Simulation summary

| Crystal | Case | Method | Remark | Result |
|---|---|---|---|---|
| single Co_ad on bare, dimerized Si(100) (buckled, p(2×2)) | - | rev-vdW-DF2 | the same calculation in r2SCAN+rVV10 missed its lab check on metal adatoms; the adatom is metastable, as it's lower once it enters or rearranges the surface; it lies within the top layers, so is no ordinary adatom | adsorption energy from the free atom (negative if bound) -4.332 eV |
| bare Ru(0001) slab | reaction C7H5O* + H2O → benzaldehyde + OH* at a full inhibitor layer of benzaldehyde (bound by benzaldehyde → C7H5O* + ½ H2; 2.5 per nm²), 1.57 nm² periodic slab, gas held at 10 Pa | transition-state theory on rev-vdW-DF2//r²SCAN+rVV10 | r2SCAN+rVV10 missed its lab check on layers' densities and losses; includes a rearrangement of the surface; with estimated vibrations | log10 of the rate constant of the reaction from the adsorbed state in s⁻¹ (250 °C) 2.4 |